Relaxed structures from a DFT study of the reaction Ni(CH2CHCH2)(Cp)* → Ni(CH2CCH2)(Cp)* + H* on Ni-terminated δ-Ni2Si(100) (axes b < a < c) precovered with 4.8 I per nm²

They can include metastable forms and reference structures, such as a clean host or a free molecule. Learned potentials proposed many of the starting structures, and made any amorphous part.

A slab (I5Ni48Si24), relaxed in rev-vdW-DF2 with the first 32 atoms held:
77
Lattice="10.2355 0 0 -0.551 10.2207 0 0 0 27.5" pbc="T T F"
Ni 0.311 1.679 6
Ni 7.85 4.234 6
Ni 5.154 6.789 6
Ni 2.457 9.344 6
Ni 4.737 0.949 6.646
Ni 2.041 3.504 6.646
Ni 9.58 6.059 6.646
Ni 6.883 8.614 6.646
Si 9.008 0.055 6.872
Si 6.311 2.61 6.872
Si 3.615 5.165 6.872
Si 0.918 7.72 6.872
Si 2.542 1.332 7.232
Si -0.155 3.887 7.232
Si 7.384 6.443 7.232
Si 4.687 8.998 7.232
Ni 8.507 2.226 7.459
Ni 5.81 4.782 7.459
Ni 3.114 7.337 7.459
Ni 0.417 9.892 7.459
Ni 6.777 0.401 8.104
Ni 4.081 2.956 8.104
Ni 1.384 5.511 8.104
Ni 8.923 8.067 8.104
Ni 0.762 2.154 8.508
Ni 8.3 4.709 8.508
Ni 5.604 7.264 8.508
Ni 2.907 9.819 8.508
Ni 9.268 0.329 9.154
Ni 6.571 2.884 9.154
Ni 3.874 5.439 9.154
Ni 1.178 7.994 9.154
Si 5.003 1.219 9.3
Si 2.297 3.784 9.3
Si 9.828 6.333 9.339
Si 7.143 8.877 9.339
Si 8.74 2.482 9.763
Si 6.043 5.028 9.774
Si 3.357 7.584 9.763
Si 0.661 10.15 9.771
Ni 2.801 1.606 9.878
Ni 0.093 4.149 9.898
Ni 4.935 9.259 9.898
Ni 7.609 6.68 9.954
Ni 9.329 8.495 10.504
Ni 7.248 0.854 10.607
Ni 4.524 3.424 10.628
Ni 1.811 6.006 10.607
Ni 0.301 1.738 11.04
Ni 7.863 4.243 11.034
Ni 5.162 6.802 11.034
Ni 2.517 9.337 11.041
Ni 4.728 0.934 11.522
Ni 2.027 3.494 11.522
Ni 9.558 6.012 11.591
Ni 6.837 8.59 11.592
Si 6.273 2.572 12.005
Si 3.579 5.124 12.005
Si 2.469 1.255 12.128
Si 0.857 7.643 12.102
Si 8.383 10.21 12.102
Si -0.196 3.891 12.202
Si 4.693 8.957 12.202
Ni 0.37 9.843 12.166
Si 7.382 6.44 12.326
Ni 8.485 2.23 12.421
Ni 5.774 4.743 12.382
Ni 3.119 7.315 12.421
Ni 8.918 8.061 12.84
Ni 6.683 0.388 13.072
Ni 3.919 2.785 13.064
Ni 1.376 5.417 13.072
I 4.842 1 14.742
I 2.086 3.611 14.742
I 6.441 5.447 14.746
I 8.662 1.289 14.782
I 2.168 7.441 14.782
